- La2IrZn3 (space group Cm): r2SCAN g(E_F) 0.57 per eV per atom
- ScMg3Zn8 (space group R3m): r2SCAN g(E_F) 0.34 per eV per atom
- TiFeCo2 (space group P4/mmm, No. 123): r2SCAN g(E_F) 0.34 per eV per atom
- Au4In3Ge (space group Pmm2): r2SCAN g(E_F) 0.29 per eV per atom
- Mg2Pd2Al (space group C2/c, No. 15): r2SCAN g(E_F) 0.28 per eV per atom
- BaSr3Nb4O12 (space group P4/mmm): r2SCAN g(E_F) 0.25 per eV per atom
- BaRu2Al9 (space group P6/mmm, No. 191): r2SCAN g(E_F) 0.39 per eV per atom
- ordered MnSe1.5S0.5 (space group P-3m1, No. 164): r2SCAN+rVV10 g(E_F) 0.24 per eV per atom
- YCu2Al2 (space group I4/mmm, No. 139): r2SCAN g(E_F) 0.45 per eV per atom
- La2Au3ZnAl4 (space group P-4m2, No. 115): r2SCAN g(E_F) 0.45 per eV per atom
- Zr2Ag (space group I4/mmm): r2SCAN g(E_F) 0.53 per eV per atom
- Y5ZrPt6 (space group Immm, No. 71): r2SCAN g(E_F) 0.62 per eV per atom
- SrSbF (space group P2_1/m, No. 11): r2SCAN+rVV10 g(E_F) 0.12 per eV per atom
- LaY3Pd12 (space group P4/mmm): r2SCAN g(E_F) 0.27 per eV per atom
- YbTaRu2 (space group P4/mmm): r2SCAN g(E_F) 1.10 per eV per atom
- Ba2Au3Zn2 (space group Cmcm): r2SCAN g(E_F) 0.51 per eV per atom
- Hf2SiP3 (space group P-4m2): r2SCAN g(E_F) 0.25 per eV per atom
- Y4Rh4Ge3 (space group C2/c, No. 15): r2SCAN g(E_F) 0.42 per eV per atom
- MnRh4ZnGa2 (space group P4/mmm, No. 123): r2SCAN g(E_F) 0.38 per eV per atom
- Hf2CAs (space group P6_3/mmc, No. 194): r2SCAN g(E_F) 0.46 per eV per atom
- Fr2AuO2 (space group I4/mmm): r2SCAN+rVV10 g(E_F) 0.40 per eV per atom
- BaPdIn (space group C2/m, No. 12): r2SCAN g(E_F) 0.56 per eV per atom
- Ba2Pd3In5 (space group Ibam): r2SCAN g(E_F) 0.56 per eV per atom
- CaY2AlN (space group P4/mmm, No. 123): r2SCAN g(E_F) 0.11 per eV per atom
- Ca6Ag5In (space group Cmmm): r2SCAN g(E_F) 0.68 per eV per atom
- CuInCrS4 (space group Imma, No. 74): r2SCAN g(E_F) 0.45 per eV per atom
- MoCrP2 (space group Imm2, No. 44): r2SCAN g(E_F) 0.39 per eV per atom
- HfZrAuZn (space group Amm2, No. 38): r2SCAN g(E_F) 0.83 per eV per atom
- Mg5Pd6Bi (space group Cmmm, No. 65): r2SCAN g(E_F) 0.35 per eV per atom
- Hf2RuB2 (space group P4/mbm, No. 127): r2SCAN g(E_F) 0.27 per eV per atom
- Eu2Ir3Ga9 (space group Cmcm): r2SCAN g(E_F) 0.48 per eV per atom
- Ni2Pd2Pt5 (space group C2/m): r2SCAN g(E_F) 0.89 per eV per atom